Computed values

NiAs-type manganese antimonide in P6_3/mmc, hexagonal / r2SCAN+rVV10 / magnetic moment: 1.75 μB per atom; vs lab value: saturation moment per atom 1.76 μB (NiAs type)